Relaxed structures from a DFT study of the etch step *TiI3 + *I → TiI4(g) (the Ti is an adatom, and takes I from the terrace) on Ti(0001) with 0.8 I per nm² on its terrace

They can include metastable forms and reference structures, such as a clean host or a free molecule. Learned potentials proposed many of the starting structures, and made any amorphous part.

A slab (I4Ti65, net moment 9.5 μB), relaxed in r2SCAN+rVV10 with the first 32 atoms held:
69
Lattice="11.7103 0 0 -5.8552 10.1414 0 0 0 22.5" pbc="T T F"
Ti 0 1.69 6
Ti 2.928 1.69 6
Ti 5.855 1.69 6
Ti 8.783 1.69 6
Ti -1.464 4.226 6
Ti 1.464 4.226 6
Ti 4.391 4.226 6
Ti 7.319 4.226 6
Ti -2.928 6.761 6
Ti 0 6.761 6
Ti 2.928 6.761 6
Ti 5.855 6.761 6
Ti -4.391 9.296 6
Ti -1.464 9.296 6
Ti 1.464 9.296 6
Ti 4.391 9.296 6
Ti 1.464 0.845 8.313
Ti 4.391 0.845 8.313
Ti 7.319 0.845 8.313
Ti 10.246 0.845 8.313
Ti 0 3.381 8.313
Ti 2.928 3.381 8.313
Ti 5.855 3.381 8.313
Ti 8.783 3.381 8.313
Ti -1.464 5.916 8.313
Ti 1.464 5.916 8.313
Ti 4.391 5.916 8.313
Ti 7.319 5.916 8.313
Ti -2.928 8.451 8.313
Ti 0 8.451 8.313
Ti 2.928 8.451 8.313
Ti 5.855 8.451 8.313
Ti 4.358 4.238 10.55
Ti 5.83 1.611 10.744
Ti 0.047 1.717 10.745
Ti -1.459 4.183 10.741
Ti 4.387 9.245 10.739
Ti -1.465 9.318 10.742
Ti 2.958 1.666 10.79
Ti 8.711 1.738 10.778
Ti 1.461 4.263 10.755
Ti 7.371 4.289 10.753
Ti -2.942 6.742 10.771
Ti 5.907 6.741 10.786
Ti 0.02 6.753 10.817
Ti 2.902 6.782 10.793
Ti -4.424 9.319 10.753
Ti 1.513 9.323 10.779
Ti 5.819 3.4 12.744
Ti 10.257 0.84 12.858
Ti 0.026 3.406 12.937
Ti 3.024 3.413 12.888
Ti 4.428 5.79 12.874
Ti -1.476 5.882 12.935
Ti -2.921 8.451 12.885
Ti 1.453 0.84 13.007
Ti 7.309 0.847 13.024
Ti 8.823 3.423 13.009
Ti -0.032 8.512 12.959
Ti 2.964 8.479 13.019
Ti 5.852 8.456 12.99
Ti 4.379 0.855 13.081
Ti 1.524 5.857 13.089
Ti 7.311 5.925 13.109
Ti 4.659 4.056 14.995
I 7.205 2.665 15.289
I 1.377 7.695 15.302
I 2.86 1.826 15.408
I 5.653 6.753 15.399

A slab (I4Ti65, net moment 9.5 μB), relaxed in r2SCAN+rVV10 with the first 32 atoms held:
69
Lattice="11.7103 0 0 -5.8552 10.1414 0 0 0 22.5" pbc="T T F"
Ti 0 1.69 6
Ti 2.928 1.69 6
Ti 5.855 1.69 6
Ti 8.783 1.69 6
Ti -1.464 4.226 6
Ti 1.464 4.226 6
Ti 4.391 4.226 6
Ti 7.319 4.226 6
Ti -2.928 6.761 6
Ti 0 6.761 6
Ti 2.928 6.761 6
Ti 5.855 6.761 6
Ti -4.391 9.296 6
Ti -1.464 9.296 6
Ti 1.464 9.296 6
Ti 4.391 9.296 6
Ti 1.464 0.845 8.313
Ti 4.391 0.845 8.313
Ti 7.319 0.845 8.313
Ti 10.246 0.845 8.313
Ti 0 3.381 8.313
Ti 2.928 3.381 8.313
Ti 5.855 3.381 8.313
Ti 8.783 3.381 8.313
Ti -1.464 5.916 8.313
Ti 1.464 5.916 8.313
Ti 4.391 5.916 8.313
Ti 7.319 5.916 8.313
Ti -2.928 8.451 8.313
Ti 0 8.451 8.313
Ti 2.928 8.451 8.313
Ti 5.855 8.451 8.313
Ti 4.418 4.25 10.549
Ti 8.741 1.723 10.741
Ti 1.41 4.289 10.743
Ti 0.018 6.752 10.742
Ti 4.39 9.245 10.744
Ti -4.431 9.314 10.74
Ti 2.956 1.614 10.755
Ti 0.077 1.728 10.779
Ti 5.81 1.655 10.787
Ti -1.467 4.172 10.781
Ti 7.351 4.237 10.793
Ti 2.892 6.75 10.789
Ti 5.888 6.744 10.753
Ti -2.942 6.75 10.817
Ti -1.475 9.322 10.771
Ti 1.5 9.316 10.751
Ti 2.964 3.404 12.745
Ti 10.238 0.841 12.859
Ti 5.727 3.415 12.872
Ti 4.37 5.818 12.887
Ti 5.862 8.419 12.935
Ti -2.948 8.482 12.936
Ti -0.005 8.452 12.883
Ti 1.482 0.787 13.009
Ti 7.327 0.847 12.988
Ti 8.787 3.34 13.023
Ti 0.009 3.39 13.023
Ti -1.393 5.916 12.961
Ti 2.927 8.464 13.008
Ti 4.406 0.851 13.112
Ti 1.477 5.923 13.078
Ti 7.237 5.896 13.087
Ti 4.112 4.08 14.993
I 1.637 2.565 15.291
I -2.812 5.109 15.304
I 5.956 1.875 15.398
I 3.072 6.749 15.408

A slab (I4Ti65, net moment 10.4 μB), relaxed in r2SCAN+rVV10 with the first 32 atoms held:
69
Lattice="11.7103 0 0 -5.8552 10.1414 0 0 0 22.5" pbc="T T F"
Ti 0 1.69 6
Ti 2.928 1.69 6
Ti 5.855 1.69 6
Ti 8.783 1.69 6
Ti -1.464 4.226 6
Ti 1.464 4.226 6
Ti 4.391 4.226 6
Ti 7.319 4.226 6
Ti -2.928 6.761 6
Ti 0 6.761 6
Ti 2.928 6.761 6
Ti 5.855 6.761 6
Ti -4.391 9.296 6
Ti -1.464 9.296 6
Ti 1.464 9.296 6
Ti 4.391 9.296 6
Ti 1.464 0.845 8.313
Ti 4.391 0.845 8.313
Ti 7.319 0.845 8.313
Ti 10.246 0.845 8.313
Ti 0 3.381 8.313
Ti 2.928 3.381 8.313
Ti 5.855 3.381 8.313
Ti 8.783 3.381 8.313
Ti -1.464 5.916 8.313
Ti 1.464 5.916 8.313
Ti 4.391 5.916 8.313
Ti 7.319 5.916 8.313
Ti -2.928 8.451 8.313
Ti 0 8.451 8.313
Ti 2.928 8.451 8.313
Ti 5.855 8.451 8.313
Ti 1.425 4.272 10.608
Ti 8.833 1.7 10.74
Ti 4.455 4.207 10.686
Ti -2.941 6.729 10.706
Ti 2.926 6.77 10.674
Ti 5.904 6.807 10.744
Ti -1.399 9.292 10.71
Ti 2.896 1.62 10.761
Ti 5.825 1.752 10.791
Ti -1.505 4.229 10.776
Ti 7.257 4.159 10.846
Ti -0.051 6.783 10.765
Ti 1.481 9.241 10.812
Ti 4.342 9.253 10.752
Ti -4.437 9.36 10.794
Ti 0.051 1.706 10.853
Ti 2.854 3.462 12.776
Ti -2.917 8.44 12.841
Ti 4.395 0.764 12.933
Ti 7.327 0.869 12.878
Ti -1.494 5.923 12.948
Ti 1.492 5.902 12.855
Ti 4.369 5.871 12.852
Ti 10.241 0.746 12.971
Ti 8.758 3.335 13.024
Ti 0.094 3.516 12.956
Ti 7.364 5.913 12.954
Ti -0.037 8.467 13.019
Ti 5.836 8.465 12.97
Ti 1.514 0.849 13.13
Ti 2.979 8.343 13.065
Ti 5.724 3.38 13.201
Ti 2.96 5.051 14.972
I -1.262 2.466 15.243
I 3.563 2.171 15.278
I 5.868 5.423 15.353
I 1.381 7.476 15.371

A slab (I4Ti65, net moment 9.6 μB), relaxed in r2SCAN+rVV10 with the first 32 atoms held:
69
Lattice="11.7103 0 0 -5.8552 10.1414 0 0 0 22.5" pbc="T T F"
Ti 0 1.69 6
Ti 2.928 1.69 6
Ti 5.855 1.69 6
Ti 8.783 1.69 6
Ti -1.464 4.226 6
Ti 1.464 4.226 6
Ti 4.391 4.226 6
Ti 7.319 4.226 6
Ti -2.928 6.761 6
Ti 0 6.761 6
Ti 2.928 6.761 6
Ti 5.855 6.761 6
Ti -4.391 9.296 6
Ti -1.464 9.296 6
Ti 1.464 9.296 6
Ti 4.391 9.296 6
Ti 1.464 0.845 8.313
Ti 4.391 0.845 8.313
Ti 7.319 0.845 8.313
Ti 10.246 0.845 8.313
Ti 0 3.381 8.313
Ti 2.928 3.381 8.313
Ti 5.855 3.381 8.313
Ti 8.783 3.381 8.313
Ti -1.464 5.916 8.313
Ti 1.464 5.916 8.313
Ti 4.391 5.916 8.313
Ti 7.319 5.916 8.313
Ti -2.928 8.451 8.313
Ti 0 8.451 8.313
Ti 2.928 8.451 8.313
Ti 5.855 8.451 8.313
Ti 4.418 4.25 10.548
Ti 8.74 1.723 10.743
Ti 1.408 4.289 10.744
Ti 0.02 6.749 10.741
Ti 4.387 9.242 10.744
Ti -4.43 9.311 10.74
Ti 2.954 1.616 10.754
Ti 0.077 1.724 10.777
Ti 5.809 1.655 10.786
Ti -1.469 4.168 10.78
Ti 7.353 4.236 10.794
Ti 2.89 6.748 10.79
Ti 5.887 6.742 10.752
Ti -2.944 6.751 10.818
Ti -1.478 9.319 10.772
Ti 1.499 9.313 10.751
Ti 2.965 3.402 12.744
Ti 10.237 0.837 12.859
Ti 5.728 3.414 12.87
Ti 4.368 5.816 12.888
Ti -0.006 8.446 12.881
Ti 5.862 8.416 12.932
Ti -2.951 8.477 12.94
Ti 1.484 0.784 13.009
Ti 7.325 0.842 12.987
Ti 8.787 3.338 13.03
Ti 0.006 3.385 13.019
Ti -1.395 5.911 12.958
Ti 2.925 8.461 13.008
Ti 4.405 0.847 13.109
Ti 1.476 5.919 13.082
Ti 7.235 5.894 13.087
Ti 4.112 4.075 14.993
I 1.631 2.572 15.287
I -2.811 5.114 15.304
I 5.957 1.869 15.394
I 3.076 6.746 15.409

A slab (I4Ti65, net moment 9.5 μB), relaxed in r2SCAN+rVV10 with the first 32 atoms held:
69
Lattice="11.7103 0 0 -5.8552 10.1414 0 0 0 22.5" pbc="T T F"
Ti 0 1.69 6
Ti 2.928 1.69 6
Ti 5.855 1.69 6
Ti 8.783 1.69 6
Ti -1.464 4.226 6
Ti 1.464 4.226 6
Ti 4.391 4.226 6
Ti 7.319 4.226 6
Ti -2.928 6.761 6
Ti 0 6.761 6
Ti 2.928 6.761 6
Ti 5.855 6.761 6
Ti -4.391 9.296 6
Ti -1.464 9.296 6
Ti 1.464 9.296 6
Ti 4.391 9.296 6
Ti 1.464 0.845 8.313
Ti 4.391 0.845 8.313
Ti 7.319 0.845 8.313
Ti 10.246 0.845 8.313
Ti 0 3.381 8.313
Ti 2.928 3.381 8.313
Ti 5.855 3.381 8.313
Ti 8.783 3.381 8.313
Ti -1.464 5.916 8.313
Ti 1.464 5.916 8.313
Ti 4.391 5.916 8.313
Ti 7.319 5.916 8.313
Ti -2.928 8.451 8.313
Ti 0 8.451 8.313
Ti 2.928 8.451 8.313
Ti 5.855 8.451 8.313
Ti 5.862 1.56 10.58
Ti 7.435 4.286 10.579
Ti -0.059 1.682 10.7
Ti -1.491 4.228 10.744
Ti 4.274 4.293 10.673
Ti 1.45 9.319 10.745
Ti 4.37 9.351 10.701
Ti 8.724 1.725 10.812
Ti 2.992 1.759 10.795
Ti 1.489 4.167 10.834
Ti 0.071 6.719 10.768
Ti 5.826 6.671 10.795
Ti 2.989 6.769 10.834
Ti -2.934 6.852 10.83
Ti -4.36 9.277 10.788
Ti -1.545 9.257 10.829
Ti 5.888 3.362 12.502
Ti 1.386 0.926 12.89
Ti -0.039 3.36 12.891
Ti -1.446 5.93 12.925
Ti -0.002 8.429 12.924
Ti 2.927 8.494 12.892
Ti 5.748 8.477 12.892
Ti 4.54 0.925 12.959
Ti 7.232 0.903 13.025
Ti 10.211 0.865 12.998
Ti 8.689 3.428 13.024
Ti 7.323 5.749 12.959
Ti 1.511 5.888 13.062
Ti 3.065 3.324 13.162
Ti 4.506 5.824 13.16
Ti -2.997 8.494 13.219
Ti 6.092 3.246 14.783
I 2.915 0.682 15.247
I 6.74 7.285 15.248
I 8.614 1.79 15.425
I 2.969 5.049 15.475

A slab (I4Ti65, net moment 8.8 μB), relaxed in r2SCAN+rVV10 with the first 32 atoms held:
69
Lattice="11.7103 0 0 -5.8552 10.1414 0 0 0 22.5" pbc="T T F"
Ti 0 1.69 6
Ti 2.928 1.69 6
Ti 5.855 1.69 6
Ti 8.783 1.69 6
Ti -1.464 4.226 6
Ti 1.464 4.226 6
Ti 4.391 4.226 6
Ti 7.319 4.226 6
Ti -2.928 6.761 6
Ti 0 6.761 6
Ti 2.928 6.761 6
Ti 5.855 6.761 6
Ti -4.391 9.296 6
Ti -1.464 9.296 6
Ti 1.464 9.296 6
Ti 4.391 9.296 6
Ti 1.464 0.845 8.313
Ti 4.391 0.845 8.313
Ti 7.319 0.845 8.313
Ti 10.246 0.845 8.313
Ti 0 3.381 8.313
Ti 2.928 3.381 8.313
Ti 5.855 3.381 8.313
Ti 8.783 3.381 8.313
Ti -1.464 5.916 8.313
Ti 1.464 5.916 8.313
Ti 4.391 5.916 8.313
Ti 7.319 5.916 8.313
Ti -2.928 8.451 8.313
Ti 0 8.451 8.313
Ti 2.928 8.451 8.313
Ti 5.855 8.451 8.313
Ti 8.783 1.725 10.705
Ti 1.499 4.139 10.667
Ti 4.337 4.202 10.718
Ti 7.3 4.24 10.714
Ti -0.061 6.771 10.747
Ti 2.955 6.825 10.676
Ti -4.458 9.295 10.731
Ti -1.437 9.348 10.746
Ti 2.944 1.618 10.837
Ti -0.002 1.707 10.789
Ti 5.832 1.677 10.797
Ti -1.413 4.275 10.751
Ti -2.906 6.722 10.768
Ti 5.889 6.744 10.791
Ti 1.529 9.241 10.797
Ti 4.344 9.26 10.827
Ti 1.513 5.841 12.767
Ti 7.375 0.833 12.909
Ti 10.191 0.849 12.923
Ti 8.804 3.415 12.881
Ti 5.892 3.463 12.929
Ti 4.308 5.861 12.9
Ti -2.942 8.478 12.864
Ti 1.425 0.776 13.008
Ti 2.897 3.351 13.01
Ti -0.005 3.471 12.97
Ti 7.355 5.906 12.969
Ti 5.86 8.442 13.018
Ti -0.027 8.481 12.968
Ti 4.436 0.815 13.086
Ti -1.459 5.94 13.073
Ti 2.908 8.342 13.151
Ti 2.621 5.027 15.112
I 0.3 6.808 15.326
I 1.006 2.515 15.402
I 4.703 2.755 15.371
I 4.499 7.324 15.419

A slab (I4Ti65, net moment 7.8 μB), relaxed in r2SCAN+rVV10 with the first 32 atoms held:
69
Lattice="11.7103 0 0 -5.8552 10.1414 0 0 0 22.5" pbc="T T F"
Ti 0 1.69 6
Ti 2.928 1.69 6
Ti 5.855 1.69 6
Ti 8.783 1.69 6
Ti -1.464 4.226 6
Ti 1.464 4.226 6
Ti 4.391 4.226 6
Ti 7.319 4.226 6
Ti -2.928 6.761 6
Ti 0 6.761 6
Ti 2.928 6.761 6
Ti 5.855 6.761 6
Ti -4.391 9.296 6
Ti -1.464 9.296 6
Ti 1.464 9.296 6
Ti 4.391 9.296 6
Ti 1.464 0.845 8.313
Ti 4.391 0.845 8.313
Ti 7.319 0.845 8.313
Ti 10.246 0.845 8.313
Ti 0 3.381 8.313
Ti 2.928 3.381 8.313
Ti 5.855 3.381 8.313
Ti 8.783 3.381 8.313
Ti -1.464 5.916 8.313
Ti 1.464 5.916 8.313
Ti 4.391 5.916 8.313
Ti 7.319 5.916 8.313
Ti -2.928 8.451 8.313
Ti 0 8.451 8.313
Ti 2.928 8.451 8.313
Ti 5.855 8.451 8.313
Ti 4.403 4.155 10.631
Ti 8.795 1.716 10.694
Ti 1.444 4.219 10.665
Ti 2.898 6.801 10.698
Ti 5.93 6.802 10.722
Ti -4.405 9.353 10.69
Ti 2.931 1.606 10.773
Ti 0.044 1.687 10.802
Ti 5.857 1.75 10.78
Ti -1.439 4.218 10.756
Ti 7.217 4.246 10.825
Ti -2.961 6.682 10.778
Ti -0.077 6.772 10.801
Ti 4.319 9.24 10.798
Ti -1.361 9.318 10.763
Ti 1.522 9.23 10.851
Ti 2.906 3.422 12.827
Ti 4.381 5.842 12.752
Ti -2.907 8.47 12.824
Ti 10.198 0.841 12.9
Ti 7.349 0.863 12.895
Ti 8.736 3.393 12.908
Ti 1.508 5.851 12.881
Ti 5.935 8.53 12.894
Ti 1.48 0.806 13.028
Ti 4.438 0.855 12.997
Ti -0.008 3.428 13.005
Ti -1.518 5.891 12.999
Ti 7.26 5.946 13.084
Ti 0.02 8.435 13.065
Ti 5.685 3.42 13.168
Ti 2.991 8.325 13.23
Ti 3.41 4.889 15.066
I 5.244 7.147 15.247
I 1.519 2.592 15.323
I 1.302 7.182 15.423
I 5.456 3.076 15.966
